| Compound | Space group | System | Functional | Remark | Result |
|---|---|---|---|---|---|
| SrPtNiGa2 | Cmme | Au substituting for Ni, 1 in 6 | N12 | - | electronic density of states near the Fermi level (within about 0.4 eV) 0.517 states/eV per atom |
| Sc4BiTe2Se | P2/m | neutral Te vacancy (site 1 of 2), 32-atom cell, from the pure elements | DFT-PBEsol | - | E_f 3.41 eV |
| Al1 Cu2 In1 S2 Se2 | P1, #1 | Ti at the In position, substituted fraction x = 1/4 | WC | - | total spin moment per cell 0.976 Bohr magnetons; maximum site-projected spin moment 0.719 Bohr magnetons |
| fergusonite lutetium niobate | - | - | DD-RSH-CAM | - | theoretical widest DOS gap near the Fermi level E_F 6.442 eV; theoretical gap between the highest occupied and lowest unoccupied levels 6.442 eV |
| Ba1 Si1 Te3 | P-1, #2 | (010) surface, slab thickness = 7.7 Å | vdW-DF2 | doubtful: it includes the strain energy of another functional's geometry | surface energy γ 0.26 J m⁻² |
| La3 Pd2 Sn4 | C2/m, #12 | - | OFR2 | doubtful: it includes the strain energy of another functional's geometry | heat of formation -0.88 eV atom⁻¹ |
| Br1 Ca2 Cl1 Fe2 O4 | Cm, #8 | - | hybrid DFT (HSE06) | - | theoretical band-gap energy 2.82 eV |
| YSc4Pd5 | P4/mmm | (101) surface, 9.8 Å film | DFT (r2SCAN) | - | electron work function 3.62 eV |
| Hf3 Pd1 Ru2 | P4/mmm, #123 | - | DFT (r2SCAN) | - | heat of formation -0.76 eV atom⁻¹ |
| Zn2SiF8 | C2/m | (100) surface, 8.7 Å film | AM05 | - | theoretical band-gap energy 4.13 eV |
| Ga1 Ni14 V1 | P4/mmm, #123 | neutral interstitial H, 32-atom simulation cell | N12 | - | electronic density of states near the Fermi level (within about 0.4 eV) 1.432 states/eV per atom; spin polarization near E_F -25.26 %; total spin moment per cell 6.793 Bohr magnetons; maximum site-projected spin moment 0.519 Bohr magnetons |
| cobaltkieserite (H2CoSO5) | - | - | hybrid DFT (HSE06) | - | theoretical widest DOS gap near the Fermi level E_F 4.774 eV; theoretical gap between the highest occupied and lowest unoccupied levels 4.774 eV; maximum site-projected spin moment 2.756 Bohr magnetons |